Simulation summary

Q: What does GGA-PBEsol give for TiNb$_{2}$Mo$_{3}$ (Cmm2, no. 35) (+1.2% equibiaxial strain in (100))?
A: The lowest optical phonon at the zone centre (negative if imaginary) is 64.58 cm⁻¹.